{"compound": "the reaction Ru(dmpd)* → Ru* + dmpd* on Ru(10-15)", "system": "dmpd: 2,4-dimethylpentadienyl", "method": "RPBE//rev-vdW-DF2", "remark": "this method puts whole depositions too far uphill", "reaction energy at infinite separation of the adsorbed species [eV]": -0.23}
{"compound": "methyl-terminated amorphous SiO2 with residual OH (2.8 Si-CH3 and 1.4 OH per nm²), a model of SiOCH", "system": "reaction Ru(tmm)(CO)3 → Ru(tmm)(CO)2* + CO (Ru(tmm)(CO)3 = tricarbonyl(trimethylenemethane)ruthenium) at a full inhibitor layer of HCOOH (bound by HCOOH + OH* → CHO2* + H2O; 1.4 per nm²), less one molecule per cell,, cell footprint 1.45 nm²", "method": "optB88-vdW//r²SCAN+rVV10", "remark": "not checked against measurements; one patch of a glass that a learned potential made; the slab may have a lower form", "ΔE_rxn (separated reactants → adsorbed products) [eV]": 0.70, "E(separated products) − E(separated reactants) [eV]": 1.02}
{"compound": "amorphous HfO2 surface with an OH density of 6.7 nm⁻²", "system": "reaction O-H* + Ru(EtCp)2 → O-Ru(EtCp)* + EtCpH (Ru(EtCp)2 = bis(ethylcyclopentadienyl)ruthenium) at a full inhibitor layer of acetic acid (bound by AcOH + OH* → C2H3O2* + H2O; 6.7 per nm²), less one molecule per cell,, cell footprint 1.19 nm²", "method": "optB88-vdW//r²SCAN+rVV10", "remark": "not checked against measurements; a surface atom is drawn up, over an unknown barrier; one patch of a glass that a learned potential made; other bonds change too", "ΔE_rxn (separated reactants → adsorbed products) [eV]": 0.89, "E(separated products) − E(separated reactants) [eV]": 2.19}
{"compound": "dissociation of SiHN(C(CH3)(NCH(CH3)2))(CH(CH3)2)* into SiN(C(CH3)(NCH(CH3)2))(CH(CH3)2)* and H* on the Si-terminated NiSi2(111) surface", "method": "rev-vdW-DF2", "remark": "not checked against measurements", "reaction energy at infinite separation of the adsorbed species [eV]": -0.08}